Al5C3N in No. 186, -2% biaxial strain in the (0001) plane
functional: GGA-PBEsol
lowest optical phonon at the zone centre (negative if imaginary): 79.15 cm⁻¹
mean electronic relative permittivity: 7.146
long-wavelength refractive index (mean over directions): 2.673

SnGe5 in Imm2, +3% biaxial strain in the (010) plane
functional: r²SCAN
lowest optical phonon at the zone centre (negative if imaginary): 68.29 cm⁻¹

Cs2VMnF6 in Fm-3m, on the lattice of Rb2VMnF6
functional: GGA-PBEsol
lowest optical phonon at the zone centre (negative if imaginary): 84.00 cm⁻¹

CuC2N3 in Cmcm, +2% biaxial strain in the (010) plane
functional: rVV10
remark: doubtful: it relaxed to a cell whose proportions differ from the given one's by over 8%
lowest optical phonon at the zone centre (negative if imaginary): 10.90 cm⁻¹

PbBrI in No. 166, -2% biaxial strain in the (0001) plane
functional: rVV10
lowest optical phonon at the zone centre (negative if imaginary): 18.01 cm⁻¹

ditantalum silicide in No. 164, -2% biaxial strain in the (10-10) plane
functional: r²SCAN
lowest optical phonon at the zone centre (negative if imaginary): 122.7 cm⁻¹

A15 PdTi3
functional: HSE
lowest optical phonon at the zone centre (negative if imaginary): 138.8 cm⁻¹

cesium hexafluorobromate in No. 166
functional: GGA-PBEsol
lowest optical phonon at the zone centre (negative if imaginary): 26.03 cm⁻¹
mean electronic relative permittivity: 2.282
long-wavelength refractive index (mean over directions): 1.510
birefringence (extraordinary less ordinary index): 0.006

Pt4Ti3 in No. 139
functional: MACE-MPA-0 (machine-learned potential)
lowest optical phonon at the zone centre (negative if imaginary): 59.75 cm⁻¹

Ga5N3As2 in R3m, +2% biaxial strain in the (10-10) plane
functional: CHGNet 0.3.0 (machine-learned potential)
lowest optical phonon at the zone centre (negative if imaginary): 27.20 cm⁻¹

BaMo2O4 in Imma
functional: r²SCAN
lowest optical phonon at the zone centre (negative if imaginary): -110.3 cm⁻¹

Al2PAs in R-3m, +0.8% biaxial strain in the (0001) plane
functional: PET-OMat-S (machine-learned potential)
lowest optical phonon at the zone centre (negative if imaginary): 67.22 cm⁻¹

LaGaSe2 in P21, +3% biaxial strain in the (001) plane
functional: MACE-MPA-0 (machine-learned potential)
lowest optical phonon at the zone centre (negative if imaginary): 48.85 cm⁻¹

RuNbGe in No. 187
functional: r²SCAN
lowest optical phonon at the zone centre (negative if imaginary): 118.0 cm⁻¹
resistivity from phonons at 300 K (in the basal plane): 35.06 μΩ cm
resistivity from phonons at 300 K (along c): 22.26 μΩ cm
electron-phonon coupling constant λ: 0.727
electrons' mean free path at 300 K: 4.140 nm

AuRb2I in No. 63
functional: PET-MAD-S 1.6 (machine-learned potential)
lowest optical phonon at the zone centre (negative if imaginary): 20.69 cm⁻¹

Ga2CuAgO4 in No. 187, at 1.5 GPa
functional: GGA-PBEsol
lowest optical phonon at the zone centre (negative if imaginary): 45.22 cm⁻¹

ordered In0.75Ga0.25P in No. 115
functional: GGA-PBEsol
lowest optical phonon at the zone centre (negative if imaginary): 58.51 cm⁻¹
mean lattice thermal conductivity at 300 K: 36.29 W/(m K)
lattice thermal conductivity across the c axis at 300 K: 38.55 W/(m K)
lattice thermal conductivity along the c axis at 300 K: 31.79 W/(m K)
mean lattice thermal conductivity at 300 K with a single isotope of each element: 36.92 W/(m K)

BaPb2N2 in P-3m1, on the lattice of BaCd2N2
functional: PET-OMAD-S (machine-learned potential)
lowest optical phonon at the zone centre (negative if imaginary): 93.06 cm⁻¹

GaZn2Sc3 in No. 164, -1.6% biaxial strain in the (0001) plane
functional: HSE
lowest optical phonon at the zone centre (negative if imaginary): 107.1 cm⁻¹

SnCdPb3S5 in No. 160
functional: GGA-PBEsol
lowest optical phonon at the zone centre (negative if imaginary): 35.91 cm⁻¹

chalcopyrite AgGaS2 in I-42d
functional: GGA-PBEsol
lowest optical phonon at the zone centre (negative if imaginary): 34.93 cm⁻¹

ZnAg2SiO4 in No. 7, +3% biaxial strain in the (001) plane
functional: GGA-PBEsol
lowest optical phonon at the zone centre (negative if imaginary): 41.31 cm⁻¹

ordered BeTe0.75Se0.25 in No. 38, +1% biaxial strain in the (010) plane
functional: GGA-PBEsol
lowest optical phonon at the zone centre (negative if imaginary): 25.65 cm⁻¹

PbMgP2 in No. 122
functional: GAM
lowest optical phonon at the zone centre (negative if imaginary): 68.49 cm⁻¹